Computed values

formula	system	theory	remark	s contribution to the local spin moment in the PAW sphere [electrons]
low-density a-InGaZnO4 (ρ = 5.24 g/cm³)	H atom (neighbours Ga at 1.64 Å (which has 3 O), Ga at 1.84 Å (3 O); nearest O at 2.65 and 2.74 Å) at an O vacancy holding one H (charge 0; as H on metal; the missing O was bonded to 2 Ga and 1 Zn; nearest metals Ga at 1.8 Å, Ga at 1.8 Å, In at 3.0 Å, Zn at 3.1 Å and Zn at 4.0 Å)	LAK on r²SCAN geometries	a learned potential made the glass; this form is never the stable one in HSE06	0.008